Calculated properties

- Ag6Mg5 (#71): r²SCAN Ag 4d partial density of states at the Fermi level per eV per Ag atom 0.030
- La2TiPd3Ge4 (P-4m2): r²SCAN La 5d partial density of states at the Fermi level per eV per La atom 0.48, La 4f partial density of states at the Fermi level per eV per La atom 0.073, Ti 3d partial density of states at the Fermi level per eV per Ti atom 1.24, Pd 4d partial density of states at the Fermi level per eV per Pd atom 0.24, Ge 4s partial density of states at the Fermi level per eV per Ge atom 0.031, Ge 4p partial density of states at the Fermi level per eV per Ge atom 0.32
- SrBa2SbN (#123): r2SCAN+rVV10 Ba 5d partial density of states at the Fermi level per eV per Ba atom 0.022, Sr 4d partial density of states at the Fermi level per eV per Sr atom 0.008, Sb 5s partial density of states at the Fermi level per eV per Sb atom 0.001, Sb 5p partial density of states at the Fermi level per eV per Sb atom 0.004, N 2p partial density of states at the Fermi level per eV per N atom 0.13
- Ga4Ca3Ge2 (#12): r²SCAN Ca 3d partial density of states at the Fermi level per eV per Ca atom 0.29, Ga 4s partial density of states at the Fermi level per eV per Ga atom 0.019, Ga 4p partial density of states at the Fermi level per eV per Ga atom 0.21, Ge 4s partial density of states at the Fermi level per eV per Ge atom 0.010, Ge 4p partial density of states at the Fermi level per eV per Ge atom 0.12
- RhFe4Ti (#216): r²SCAN Ti 3d partial density of states at the Fermi level per eV per Ti atom 1.10, Fe 3d partial density of states at the Fermi level per eV per Fe atom 0.65, Rh 4d partial density of states at the Fermi level per eV per Rh atom 0.88
- Ni6NbTe2 (#107): r²SCAN Nb 4d partial density of states at the Fermi level per eV per Nb atom 0.63, Ni 3d partial density of states at the Fermi level per eV per Ni atom 0.47, Te 5s partial density of states at the Fermi level per eV per Te atom 0.041, Te 5p partial density of states at the Fermi level per eV per Te atom 0.49
- Fe3Y2 (#64): r²SCAN Y 4d partial density of states at the Fermi level per eV per Y atom 0.58, Fe 3d partial density of states at the Fermi level per eV per Fe atom 0.59
- ScPd5Ge (P4/mmm): r²SCAN Sc 3d partial density of states at the Fermi level per eV per Sc atom 0.18, Pd 4d partial density of states at the Fermi level per eV per Pd atom 0.062, Ge 4s partial density of states at the Fermi level per eV per Ge atom 0.054, Ge 4p partial density of states at the Fermi level per eV per Ge atom 0.19
- Zn3Ni2Ca (#191): r²SCAN Ca 3d partial density of states at the Fermi level per eV per Ca atom 0.44, Ni 3d partial density of states at the Fermi level per eV per Ni atom 0.48, Zn 3d partial density of states at the Fermi level per eV per Zn atom 0.011
- OsZrAs (#189): r²SCAN Zr 4d partial density of states at the Fermi level per eV per Zr atom 0.90, Os 5d partial density of states at the Fermi level per eV per Os atom 0.84, As 4s partial density of states at the Fermi level per eV per As atom 0.038, As 4p partial density of states at the Fermi level per eV per As atom 0.18
- AlPd3Sr2Si4 (#115): r²SCAN Sr 4d partial density of states at the Fermi level per eV per Sr atom 0.32, Pd 4d partial density of states at the Fermi level per eV per Pd atom 0.21, Al 3p partial density of states at the Fermi level per eV per Al atom 0.13, Si 3p partial density of states at the Fermi level per eV per Si atom 0.41
- LaCaSr2Se4 (#10): r2SCAN+rVV10 Sr 4d partial density of states at the Fermi level per eV per Sr atom 0.31, Ca 3d partial density of states at the Fermi level per eV per Ca atom 0.21, La 5d partial density of states at the Fermi level per eV per La atom 0.92, La 4f partial density of states at the Fermi level per eV per La atom 0.12, Se 4p partial density of states at the Fermi level per eV per Se atom 0.033